Simulation summary

Crystal, Case, Functional, Remark, Result
bare tungsten(110), "reaction Ru(tmm)(CO)3 → C7H5O3Ru* + H* (by C-H scission; Ru(tmm)(CO)3 = tricarbonyl(trimethylenemethane)ruthenium) at a full inhibitor layer of trimethoxy(propyl)silane (bound by Si(nPr)(OMe)3 → SiC5H13O2* + CH2O* + ½ H2; 2.0 per nm²), 1.48 nm² of surface per supercell", r2SCAN+rVV10, "an unconfirmed saddle; the inhibitors move aside, over an unknown barrier", reacting C-H distance at the transition state 1.58 Å; reacting H-W distance at the transition state 1.83 Å; reacting C-W distance at the transition state 2.16 Å
bare Ru(0001), "reaction HfCp(OMe)3 → C8H13HfO3* + H* (by C-H scission; HfCp(OMe)3 = (cyclopentadienyl)trimethoxohafnium) at a full inhibitor layer of acetylacetone (enol) (bound by Hacac → C5H7O2* + ½ H2; 2.5 per nm²), 1.57 nm² cell", r2SCAN+rVV10, "the inhibitors move aside, over an unknown barrier", reacting C-H distance at the transition state 1.50 Å; reacting H-Ru distance at the transition state 1.66 Å; reacting C-Ru distance at the transition state 2.13 Å
bare copper(111), "reaction AlMe2(OiPr) → C5H12AlO* + H* (by C-H scission; AlMe2(OiPr) = isopropoxodimethylaluminium) at a full inhibitor layer of acetylacetone (enol) (bound by Hacac → C5H7O2* + ½ H2; 2.7 per nm²), 1.48 nm² of surface per supercell", r2SCAN+rVV10, "the inhibitors move aside, over an unknown barrier", reacting C-H distance at the transition state 1.88 Å; reacting H-Cu distance at the transition state 1.61 Å; reacting C-Cu distance at the transition state 2.10 Å